Relaxed structures from a DFT study of a Ga dangling bond (backed by three As) near the interface of HfO2 on GaAs(110)

They can include metastable forms and reference structures, such as a clean host or a free molecule. Learned potentials proposed many of the starting structures, and made any amorphous part.

A reaction's end (As48FGa48H4Hf39O78, net moment 1 μB), relaxed in HSE06:
218
Lattice="11.3358 0 0 0 12.0234 0 -0.0142 0.5917 27.5038" pbc="T T T"
Ga 8.211 2.276 0.118
As 1.256 0.114 0.285
As 6.903 4.381 0.288
Ga 2.844 2.052 0.425
As 1.335 4.043 0.437
Ga 8.693 10.383 0.48
Ga 8.507 6.171 0.64
As 7.341 8.323 0.645
Ga 2.66 10.162 0.57
As 1.292 8.088 0.718
Ga 2.629 6.035 0.799
Ga 5.857 0.187 2.192
As 9.818 2.181 2.184
Ga 0.022 0.234 2.376
As 4.313 2.119 2.402
Ga 5.666 4.177 2.411
As 4.322 10.243 2.356
Ga 11.316 4.086 2.457
As 4.328 6.21 2.495
Ga 5.707 8.24 2.495
As 9.965 10.256 2.547
As 9.964 6.14 2.561
Ga 11.255 8.206 2.7
As 7.092 0.167 4.34
Ga 8.525 2.157 4.297
As 1.449 0.211 4.377
Ga 2.934 2.158 4.426
As 1.478 4.148 4.398
As 7.091 4.148 4.411
Ga 2.883 10.238 4.38
Ga 2.865 6.184 4.477
Ga 8.488 6.151 4.504
As 1.483 8.209 4.542
As 7.12 8.191 4.481
Ga 8.508 10.218 4.502
As 9.944 2.174 6.322
Ga 0.039 0.181 6.387
Ga 5.704 0.167 6.362
Ga 0.048 4.164 6.389
Ga 5.696 4.167 6.434
As 4.275 10.198 6.399
As 4.293 2.164 6.452
As 4.29 6.176 6.471
As 9.963 6.171 6.456
Ga 0.038 8.187 6.521
Ga 5.687 8.193 6.458
As 9.966 10.192 6.473
Ga 8.531 2.178 8.341
As 7.144 12.173 8.344
Ga 2.867 2.155 8.447
As 1.473 4.175 8.378
As 7.115 4.175 8.431
As 7.127 8.184 8.441
Ga 2.861 10.195 8.41
As 1.44 12.189 8.39
Ga 2.888 6.174 8.49
Ga 8.539 6.172 8.451
As 1.468 8.169 8.505
Ga 8.565 10.175 8.489
As 9.98 2.189 10.316
Ga 5.721 12.177 10.327
As 4.291 2.144 10.442
Ga 0.068 4.179 10.361
Ga 5.684 4.153 10.438
Ga 5.689 8.203 10.421
As 4.26 10.189 10.412
Ga 0.039 12.199 10.403
As 4.299 6.179 10.509
As 9.942 6.161 10.457
Ga 0.06 8.136 10.52
As 10.003 10.153 10.497
As 7.31 12.18 12.209
Ga 8.604 2.237 12.326
As 1.534 4.133 12.316
Ga 8.411 6.173 12.385
As 7.072 8.22 12.44
Ga 2.743 10.216 12.369
As 1.403 12.221 12.413
Ga 2.939 2.1 12.508
As 7.082 4.143 12.454
As 1.469 8.108 12.547
Ga 8.617 10.137 12.532
Ga 2.94 6.117 12.587
Ga 5.691 12.111 13.922
As 10.207 2.157 14.209
Ga 0.027 4.378 14.182
Ga 5.407 8.243 14.241
As 9.74 6.178 14.411
Ga 11.192 8.181 14.414
As 4.085 10.291 14.351
As 4.334 2.058 14.536
Ga 5.704 4.153 14.511
As 4.232 6.137 14.718
As 9.898 10.214 14.656
Ga 0.227 12.068 14.652
H 9.195 2.215 15.344
O 1.165 5.021 15.466
O 6.446 11.688 15.604
F 6.364 8.449 15.888
O 6.997 4.203 15.999
O 0.399 8.022 16.332
H 6.397 7.361 16.576
Hf 4.309 11.976 16.591
O 11.259 0.823 16.724
Hf 8.386 5.605 16.719
Hf 1.511 6.262 16.838
O 6.485 6.518 17.232
O 8.676 7.884 17.226
O 9.031 3.817 17.308
Hf 10.215 9.107 17.305
O 5.827 1.244 17.446
Hf 7.168 11.635 17.402
O 3.052 1.241 17.482
O 2.703 10.796 17.497
Hf 6.917 2.89 17.643
O 3.225 7.509 17.649
Hf 10.376 2.348 17.736
O 8.493 1.329 17.812
O 2.849 4.969 17.786
O 5.315 10.569 17.768
O 8.909 10.662 17.814
O 5.081 3.855 17.853
O 0.133 5.567 18.029
Hf 4.584 5.96 18.034
Hf 1.257 12.247 18.087
O 1.084 2.515 18.29
Hf 3.194 3.047 18.422
Hf 3.669 9.349 18.472
O 8.615 5.937 18.749
O 0 10.465 18.68
Hf 7.435 7.629 18.975
O 10.582 7.972 19.073
O 5.311 7.752 19.216
O 10.811 0.99 19.265
O 7.205 11.789 19.51
Hf 9.292 11.744 19.586
O 7.13 3.253 19.676
O 10.408 3.519 19.734
Hf 10.496 5.967 19.659
O 2.115 9.126 19.862
O 7.695 9.297 19.936
O 1.93 0.701 20.017
O 4.339 2.168 20.05
O 4.927 5.259 19.98
O 2.264 3.771 20.101
O 4.203 10.353 20.223
Hf 0.119 9.201 20.373
Hf 0.715 2.44 20.481
Hf 6.259 10.498 20.691
O 7.233 6.858 20.853
O 8.879 1.276 21.007
Hf 8.752 3.418 20.954
Hf 5.514 3.477 20.996
O 0.634 6.378 21.042
O 10.082 10.637 21.089
O 9.36 5.325 21.242
Hf 3.476 0.624 21.266
Hf 5.245 6.814 21.277
O 3.271 7.089 21.423
Hf 2.239 5.188 21.583
O 5.401 12.115 21.638
O 10.032 8.072 21.694
Hf 3.095 9.181 21.738
O 5.266 8.834 21.892
O 0.141 1.312 22.124
O 7.193 4.352 22.139
O 0.883 3.722 22.155
O 1.115 8.933 22.224
O 4.103 4.318 22.256
O 7.497 10.864 22.381
O 2.877 1.902 22.6
Hf 8.149 6.285 22.61
O 3.034 11.079 22.564
O 5.903 2.332 22.728
Hf 9.173 9.601 22.75
Hf 9.643 0.92 22.881
O 9.297 3.016 22.874
Hf 0.173 7.274 23.069
O 5.857 6.527 23.196
O 1.763 5.936 23.393
O 7.723 8.288 23.356
Hf 6.235 12.293 23.432
O 9.965 6.078 23.633
Hf 0.922 2.434 23.778
O 10.008 11.164 23.805
Hf 5.78 8.67 23.925
O 3.509 8.849 23.942
Hf 4.202 3.062 23.979
Hf 7.581 3.2 24.035
O 7.888 1.159 24.064
O 10.238 8.623 24.188
O 5.506 10.622 24.316
O 4.562 0.97 24.497
O 7.79 5.342 24.501
O 10.689 1.463 24.639
Hf 3.389 11.393 24.558
O 1.697 12.459 24.665
O 3.988 5.058 24.797
O 2.405 3.242 24.852
O 0.164 4.253 24.913
O 5.9 3.555 25.028
Hf 5.795 5.7 25.215
O 0.862 7.301 25.175
Hf 2.013 5.274 25.297
O 0.947 9.891 25.334
Hf 9.796 5.111 25.39
Hf 11.288 11.685 25.403
O 5.664 7.64 25.571
Hf 2.533 8.554 25.672
O 8.801 3.393 25.795
Hf 10.723 8.591 26.091
O 3.405 10.325 26.307
O 3.095 6.785 26.42
O 9.733 6.801 26.576
O 10.005 10.447 26.603
H 3.891 2.623 26.774
H 6.433 8.856 26.951
As 7.037 0.711 27.496

A reaction's end (As48FGa48H4Hf39O78, net moment 1 μB), relaxed in HSE06:
218
Lattice="11.3358 0 0 0 12.0234 0 -0.0142 0.5917 27.5038" pbc="T T T"
As 7.055 0.115 -0.002
Ga 8.209 2.276 0.112
As 1.26 0.11 0.295
As 6.902 4.38 0.29
Ga 2.85 2.044 0.433
As 1.349 4.037 0.452
Ga 8.695 10.378 0.483
Ga 8.511 6.164 0.643
Ga 2.662 10.156 0.574
As 1.293 8.085 0.728
As 7.345 8.316 0.653
Ga 2.634 6.036 0.808
Ga 5.864 0.18 2.197
As 9.82 2.175 2.186
Ga 0.023 0.228 2.38
As 4.319 2.111 2.409
Ga 5.67 4.171 2.412
As 4.328 10.236 2.355
Ga 11.321 4.077 2.461
As 4.333 6.205 2.504
Ga 5.712 8.233 2.502
As 9.97 6.131 2.564
As 9.967 10.248 2.553
Ga 11.257 8.199 2.705
As 7.099 0.158 4.345
Ga 8.53 2.148 4.297
As 1.452 0.201 4.382
Ga 2.937 2.147 4.428
As 1.484 4.138 4.404
As 7.095 4.138 4.414
Ga 2.886 10.227 4.371
Ga 8.492 6.14 4.503
Ga 2.869 6.175 4.482
As 1.486 8.199 4.547
As 7.126 8.18 4.49
Ga 8.513 10.208 4.506
As 9.949 2.163 6.325
Ga 0.042 0.169 6.39
Ga 5.711 0.156 6.363
Ga 0.053 4.152 6.391
Ga 5.7 4.153 6.434
As 4.285 10.184 6.384
As 4.298 2.15 6.454
As 4.294 6.163 6.478
As 9.967 6.158 6.455
Ga 0.041 8.173 6.523
Ga 5.694 8.178 6.466
As 9.97 10.179 6.479
Ga 8.54 2.164 8.344
As 7.151 12.16 8.35
Ga 2.871 2.138 8.443
As 1.482 4.16 8.38
As 7.118 4.157 8.431
Ga 8.542 6.155 8.445
Ga 2.86 10.178 8.375
As 1.444 12.173 8.394
Ga 2.893 6.16 8.494
As 1.468 8.154 8.509
As 7.131 8.168 8.456
Ga 8.569 10.158 8.494
As 9.994 2.172 10.318
Ga 5.721 12.169 10.326
As 4.291 2.131 10.443
Ga 5.693 4.136 10.438
Ga 0.083 4.163 10.362
As 9.947 6.133 10.446
Ga 5.699 8.175 10.443
As 4.272 10.167 10.366
Ga 0.046 12.179 10.411
As 4.304 6.161 10.517
Ga 0.053 8.111 10.52
As 10.003 10.137 10.505
Ga 2.685 10.167 12.247
As 7.318 12.164 12.211
Ga 8.623 2.227 12.327
As 1.539 4.13 12.326
As 7.087 4.119 12.449
Ga 8.435 6.144 12.38
As 1.392 12.192 12.441
Ga 2.915 2.08 12.486
As 7.099 8.191 12.459
Ga 2.974 6.101 12.611
As 1.453 8.066 12.556
Ga 8.632 10.116 12.551
As 4.307 10.18 14.035
Ga 5.739 12.248 13.956
As 10.216 2.171 14.221
Ga 0.029 4.403 14.192
As 9.713 6.17 14.423
Ga 5.601 8.085 14.406
Ga 11.166 8.165 14.427
As 4.279 2.064 14.545
Ga 5.732 4.116 14.523
As 9.893 10.216 14.672
Ga 0.205 12.08 14.707
As 4.268 6.087 14.751
H 3.373 10.354 15.245
H 9.2 2.234 15.353
O 1.191 5.065 15.44
O 6.404 11.735 15.626
O 7.007 4.106 15.964
F 6.356 8.574 15.985
O 0.398 8.026 16.326
O 11.265 0.829 16.724
Hf 4.341 12.046 16.653
Hf 8.331 5.614 16.764
Hf 1.532 6.271 16.852
O 8.691 7.863 17.216
Hf 10.22 9.085 17.326
O 8.989 3.815 17.367
Hf 7.183 11.602 17.42
O 5.816 1.221 17.51
O 3.066 1.263 17.52
O 6.533 6.254 17.469
O 2.727 10.81 17.467
O 3.224 7.531 17.608
Hf 6.904 2.895 17.664
O 8.491 1.312 17.804
Hf 10.362 2.358 17.754
O 2.865 4.971 17.768
O 5.313 10.583 17.773
O 8.928 10.654 17.826
O 5.067 3.812 17.874
O 0.178 5.55 18.047
Hf 4.623 5.976 18.031
Hf 1.256 12.25 18.1
O 1.077 2.514 18.296
Hf 3.184 3.081 18.45
Hf 3.68 9.339 18.476
O 0.027 10.48 18.687
O 8.709 5.976 18.773
Hf 7.403 7.584 18.915
O 10.643 7.974 19.067
O 5.251 7.762 19.227
O 10.808 0.995 19.267
O 7.212 11.796 19.508
Hf 9.292 11.755 19.598
O 7.13 3.26 19.698
O 10.413 3.516 19.744
Hf 10.533 5.964 19.67
O 2.128 9.122 19.863
O 7.629 9.284 19.875
O 1.926 0.701 20.028
O 4.882 5.252 20.008
O 4.325 2.18 20.081
O 2.243 3.794 20.114
O 4.199 10.369 20.226
Hf 0.134 9.213 20.38
Hf 0.714 2.444 20.495
Hf 6.257 10.49 20.686
O 7.224 6.844 20.83
O 8.882 1.282 21.016
Hf 8.754 3.429 20.964
Hf 5.51 3.487 21.009
O 0.65 6.39 21.078
O 10.075 10.636 21.086
Hf 3.478 0.626 21.276
O 9.374 5.326 21.252
Hf 5.243 6.83 21.263
O 3.27 7.098 21.46
Hf 2.256 5.194 21.608
O 5.405 12.124 21.639
O 10.039 8.082 21.691
Hf 3.099 9.188 21.744
O 5.267 8.847 21.895
O 0.143 1.312 22.133
O 7.196 4.355 22.148
O 0.889 3.722 22.173
O 1.119 8.948 22.232
O 4.095 4.301 22.288
O 7.502 10.86 22.372
O 2.874 1.894 22.623
Hf 8.146 6.289 22.595
O 3.041 11.081 22.577
O 5.908 2.336 22.744
Hf 9.179 9.604 22.754
Hf 9.646 0.926 22.892
O 9.3 3.02 22.885
Hf 0.178 7.277 23.072
O 5.854 6.533 23.19
O 7.726 8.289 23.348
O 1.766 5.937 23.416
Hf 6.24 12.292 23.429
O 9.965 6.09 23.633
Hf 0.93 2.432 23.788
O 10.013 11.167 23.809
Hf 5.785 8.671 23.925
Hf 4.205 3.055 23.999
Hf 7.576 3.201 24.035
O 3.514 8.856 23.952
O 7.891 1.159 24.07
O 10.238 8.626 24.195
O 5.516 10.622 24.322
O 4.572 0.966 24.509
O 7.79 5.344 24.496
O 10.694 1.464 24.649
Hf 3.398 11.391 24.567
O 1.702 12.452 24.681
O 3.989 5.057 24.815
O 2.405 3.239 24.874
O 0.164 4.256 24.927
O 5.903 3.559 25.042
Hf 5.798 5.704 25.207
O 0.862 7.303 25.188
Hf 2.014 5.271 25.312
O 0.948 9.888 25.346
Hf 9.792 5.115 25.383
Hf 11.291 11.684 25.408
O 5.673 7.643 25.572
Hf 2.535 8.553 25.676
O 8.799 3.396 25.8
Hf 10.725 8.588 26.095
O 3.407 10.321 26.318
O 3.097 6.788 26.432
O 9.733 6.797 26.581
O 10.005 10.447 26.611
H 3.901 2.609 26.786
H 6.433 8.841 26.96

A reaction's end (As48FGa48H3Hf39O78), relaxed in HSE06:
217
Lattice="11.3358 0 0 0 12.0234 0 -0.0142 0.5917 27.5038" pbc="T T T"
As 7.051 0.11 -0.001
Ga 8.211 2.269 0.103
As 1.25 0.104 0.303
As 6.9 4.371 0.282
Ga 2.834 2.043 0.436
As 1.332 4.037 0.439
Ga 8.696 10.37 0.474
Ga 8.507 6.159 0.629
Ga 2.66 10.151 0.571
As 1.291 8.077 0.72
As 7.336 8.313 0.654
Ga 2.631 6.027 0.797
Ga 5.851 0.187 2.199
As 9.814 2.178 2.191
Ga 0.017 0.231 2.401
As 4.302 2.117 2.417
Ga 5.662 4.174 2.41
As 4.312 10.244 2.371
Ga 11.311 4.086 2.46
As 4.323 6.209 2.504
Ga 5.702 8.242 2.509
As 9.954 6.139 2.564
As 9.958 10.251 2.553
Ga 11.253 8.202 2.701
Ga 8.519 2.162 4.302
As 1.432 0.216 4.425
As 7.082 0.174 4.352
Ga 2.921 2.163 4.444
As 1.467 4.157 4.41
As 7.08 4.151 4.419
Ga 2.871 10.245 4.4
Ga 2.859 6.191 4.487
Ga 8.474 6.158 4.507
As 7.106 8.201 4.506
Ga 8.5 10.225 4.508
As 1.471 8.213 4.554
As 9.931 2.189 6.337
Ga 5.692 0.18 6.373
Ga 0.032 4.182 6.399
Ga 5.684 4.176 6.444
As 4.256 10.215 6.429
Ga 0.023 0.196 6.452
As 4.275 2.174 6.476
As 4.282 6.19 6.488
As 9.939 6.187 6.468
Ga 0.02 8.199 6.529
Ga 5.675 8.212 6.49
As 9.948 10.206 6.491
Ga 8.516 2.194 8.351
As 1.462 4.199 8.386
As 7.092 4.189 8.449
Ga 2.839 10.22 8.444
As 7.12 12.194 8.366
As 1.411 0.188 8.49
Ga 2.847 2.174 8.473
Ga 2.873 6.202 8.501
Ga 8.51 6.197 8.463
As 1.45 8.192 8.513
As 7.096 8.214 8.494
Ga 8.547 10.197 8.505
As 9.976 2.218 10.33
Ga 5.682 12.202 10.342
Ga 0.063 4.214 10.369
Ga 5.635 4.187 10.441
As 4.245 2.164 10.483
As 4.27 6.22 10.529
As 9.928 6.188 10.458
Ga 0.055 8.153 10.532
Ga 5.656 8.248 10.489
As 4.205 10.23 10.468
As 9.996 10.171 10.516
Ga 0.018 12.223 10.539
As 7.285 12.2 12.208
Ga 8.503 2.293 12.252
As 1.528 4.179 12.329
As 7.033 4.205 12.439
Ga 8.394 6.22 12.375
As 7.042 8.251 12.508
Ga 8.586 10.148 12.517
Ga 2.716 10.234 12.467
Ga 2.915 2.143 12.58
Ga 2.971 6.15 12.648
As 1.46 8.124 12.567
As 1.355 12.256 12.633
Ga 5.678 12.133 13.933
As 10.024 2.348 14.2
Ga 0.005 4.5 14.157
As 9.688 6.242 14.41
Ga 11.189 8.202 14.42
As 4.118 10.293 14.393
Ga 5.715 4.156 14.534
Ga 5.521 8.279 14.468
As 4.34 2.082 14.565
Ga 11.132 12.242 14.634
As 9.811 10.204 14.684
As 4.289 6.166 14.764
H 8.98 2.416 15.294
O 1.168 5.054 15.438
O 6.46 11.7 15.599
O 7.033 4.11 15.955
F 6.404 8.589 16.036
O 0.417 8.03 16.309
O 0.088 0.742 16.515
Hf 4.366 11.959 16.628
Hf 8.349 5.609 16.75
Hf 1.571 6.264 16.832
O 8.717 7.837 17.209
O 9.063 3.811 17.32
Hf 10.247 9.057 17.334
Hf 7.218 11.585 17.381
O 3.079 1.215 17.474
O 5.867 1.2 17.47
O 6.55 6.239 17.463
O 2.729 10.772 17.48
Hf 6.925 2.867 17.628
O 3.236 7.501 17.628
O 8.542 1.297 17.703
Hf 10.392 2.33 17.651
O 2.895 4.932 17.717
O 5.347 10.57 17.809
O 8.969 10.638 17.81
O 5.091 3.784 17.861
Hf 4.642 5.949 18.014
O 0.235 5.559 18.052
Hf 1.3 12.211 18.066
O 1.083 2.477 18.213
Hf 3.208 3.038 18.394
Hf 3.701 9.311 18.471
O 0.058 10.442 18.676
O 8.728 5.949 18.758
Hf 7.422 7.569 18.899
O 10.824 0.951 19.137
O 10.648 7.954 19.065
O 5.274 7.75 19.218
O 7.261 11.797 19.485
Hf 9.326 11.715 19.58
O 7.154 3.222 19.666
O 10.424 3.476 19.683
Hf 10.554 5.944 19.652
O 2.152 9.088 19.862
O 7.655 9.275 19.852
O 1.938 0.69 19.99
O 4.903 5.234 19.991
O 4.336 2.155 20.051
O 2.249 3.765 20.057
O 4.204 10.359 20.221
Hf 0.722 2.424 20.44
Hf 0.162 9.181 20.376
Hf 6.275 10.488 20.639
O 7.251 6.829 20.813
Hf 8.777 3.402 20.928
O 8.942 1.263 20.971
Hf 5.527 3.462 20.974
O 0.672 6.378 21.059
O 10.111 10.614 21.077
Hf 3.492 0.599 21.25
O 9.407 5.292 21.235
Hf 5.266 6.816 21.244
O 3.294 7.073 21.452
Hf 2.274 5.168 21.573
O 5.423 12.113 21.608
O 10.057 8.058 21.681
Hf 3.123 9.167 21.741
O 5.288 8.833 21.878
O 0.168 1.291 22.088
O 0.906 3.695 22.124
O 7.217 4.335 22.115
O 1.141 8.925 22.23
O 4.106 4.27 22.256
O 7.522 10.846 22.336
O 2.894 1.866 22.601
Hf 8.171 6.263 22.574
O 3.058 11.065 22.565
O 5.93 2.318 22.717
Hf 9.196 9.583 22.739
Hf 9.672 0.904 22.863
O 9.315 2.992 22.853
Hf 0.198 7.251 23.06
O 5.876 6.512 23.17
O 7.745 8.269 23.331
O 1.781 5.903 23.388
Hf 6.26 12.271 23.4
O 9.983 6.067 23.621
Hf 0.958 2.41 23.748
O 10.029 11.149 23.794
Hf 5.807 8.652 23.907
O 3.532 8.844 23.948
O 7.912 1.137 24.04
Hf 4.225 3.037 23.972
Hf 7.595 3.181 24.007
O 10.253 8.606 24.181
O 5.541 10.605 24.303
O 4.596 0.949 24.488
O 7.81 5.32 24.473
O 10.72 1.447 24.61
Hf 3.421 11.376 24.556
O 1.721 12.431 24.673
O 2.424 3.22 24.844
O 4.007 5.041 24.793
O 0.182 4.236 24.902
O 5.922 3.539 25.016
Hf 5.818 5.684 25.187
O 0.879 7.283 25.169
Hf 2.03 5.253 25.29
O 0.954 9.872 25.339
Hf 9.812 5.094 25.373
Hf 11.303 11.67 25.396
O 5.697 7.622 25.554
Hf 2.545 8.54 25.669
O 8.813 3.378 25.786
Hf 10.731 8.575 26.082
O 3.413 10.314 26.313
O 3.107 6.773 26.422
O 9.736 6.784 26.569
O 10.007 10.431 26.598
H 3.89 2.61 26.793
H 6.419 8.851 26.965
